First-principles data

r²SCAN+rVV10 gives the (110) surface of TaAs in I41md a surface energy γ of 2.3 J m⁻².